Simulation summary

Task: estimate the r2SCAN result for an Pd atom inserted into amorphous Mo2C (relaxed from the largest voids, site-averaged) (remark: a learned potential made the glass).
Answer: QTAIM charge of Pd at the saddle point of the hop with the smallest migration barrier -0.56 e, volume assigned to palladium by Bader partitioning at the transition state of the lowest-activation-energy hop 16.4 Å^3, local magnetic moment of Pd at the transition state of the lowest-barrier jump 0 Bohr magnetons and nearest-neighbour distance of Pd at the saddle point of the lowest-barrier hop 2.16 Å